Compound, Symmetry, System, Method, Remark, Residual resistivity [μΩ cm], Residual resistivity per defect concentration [μΩ cm per % of sites]
NiAl, "Pm-3m, cubic", "randomly distributed substitutional Sn on Al sites, 6.1 per 100 lattice sites, or 12% of the Al sites, atoms at rest, averaged over directions", LDA + Kubo-Greenwood on PBEsol geometries, -, 4.5, 0.73
Mo, "Im-3m, cubic", "randomly distributed substitutional Ag on Mo sites, 6.0 per 100 lattice sites, atoms at rest, averaged over directions", r²SCAN + Kubo-Greenwood on PBEsol geometries, -, 36.0, 6.0
RuSi, Pm-3m, "randomly placed F atoms on Ru sites, 6.1 per 100 lattice sites, or 12% of the Ru sites, atoms at rest, averaged over directions", r²SCAN + Kubo-Greenwood on PBEsol geometries, many defects may have changed form on relaxing, 82.5, 13
NiSi2, "Fm-3m, cubic", "randomly distributed substitutional Co on Ni sites, 2.9 per 100 lattice sites, or 9% of the Ni sites, atoms at rest, averaged over directions", r²SCAN + Kubo-Greenwood on PBEsol geometries, "over 15% unsure, as the sampled cells differ; the extrapolation to zero broadening is over 20% unsure; may be somewhat high, as the method gives the perfect crystal a resistivity too", 5.7, 2.0
Al3Sc, "Pm-3m, cubic", "randomly distributed substitutional Ru on Al sites, 5.8 per 100 lattice sites, or 8% of the Al sites, atoms at rest, averaged over directions", PBEsol + Kubo-Greenwood, -, 114, 20
Ru, "P63/mmc, hexagonal", "randomly distributed substitutional S on Ru sites, 6.2 per 100 lattice sites, atoms at rest, averaged over directions", LDA + Kubo-Greenwood on PBEsol geometries, -, 48.5, 7.8
ZrN, "Fm-3m, cubic", "randomly distributed substitutional B on N sites, 12.0 per 100 lattice sites, or 24% of the N sites, atoms at rest, averaged over directions", r²SCAN + Kubo-Greenwood on PBEsol geometries, -, 29.8, 2.5
PtAl2, Fm-3m, "randomly placed Pt atoms on Al sites, 5.8 per 100 lattice sites, or 9% of the Al sites, atoms at rest, averaged over directions", PBEsol + Kubo-Greenwood, "spin-orbit coupling, which is left out, would probably raise it", 30.3, 5.2
TiN, "Fm-3m, cubic", "randomly distributed substitutional Ta on Ti sites, 12.0 per 100 lattice sites, or 24% of the Ti sites, atoms at rest, averaged over directions", LDA + Kubo-Greenwood on PBEsol geometries, "spin-orbit coupling, which is left out, could raise it", 3.6, 0.30
Cu2Al3, "P-3m1, trigonal", "randomly distributed substitutional Cu on Al sites, 6.0 per 100 lattice sites, or 10% of the Al sites, atoms at rest, averaged over directions", r²SCAN + Kubo-Greenwood on PBEsol geometries, -, 13.8, 2.3
LaSi2, "I41/amd, tetragonal", "random distribution of lanthanum vacancies, 6.2 per 100 lattice sites, or 19% of the La sites, atoms at rest, averaged over directions", r²SCAN + Kubo-Greenwood on PBEsol geometries, from only two cells, 58.6, 9.4
W, "Im-3m, cubic", "randomly distributed substitutional Sb on W sites, 12.0 per 100 lattice sites, atoms at rest, averaged over directions", LDA + Kubo-Greenwood on PBEsol geometries, "spin-orbit coupling, which is left out, would probably raise it", 112, 9.3